Compound	Space group	Case	Method	Result
HfZrTi2N4	I-4m2, tetragonal	-	r2SCAN	near-Fermi-level density of states (DOS, window half-width ≈ 0.2 eV) 0.389 states/eV per atom; modulus of rigidity (Hill average) 172.4 GPa; E_Hill 427.8 GPa; elastic modulus C11 574.9 GPa; elastic modulus C12 130.4 GPa; elastic modulus C13 125.6 GPa
ordered ZnS0.5Te0.5	P-4m2, tetragonal	+1.2% equibiaxial strain in (001)	PBEsol	a-axis lattice constant 4.100 Å; c-axis length 5.606 Å; calculated density 5.118 g/cm^3; average distance from each atom to its closest neighbor 2.436 Å; minimum distance from Te to its nearest neighbors 2.592 Å; longest Te–X distance (X = first-shell neighbor) 2.592 Å
aluminum nitride	-	+0.5% equibiaxial strain in (10-10)	PBE+D4	harmonic average of the effective mass of holes over crystal directions 0.667 m_0; ΔE vs. the undeformed cell 0.614 meV atom⁻¹; mean in-plane normal stress in the tension-positive convention 2.001 GPa
TiWRuCu	P4mm, tetragonal	-	PBE	near-Fermi-level density of states (DOS, window half-width ≈ 0.2 eV) 0.459 states/eV per atom; average Fermi velocity 3.768 10⁵ m/s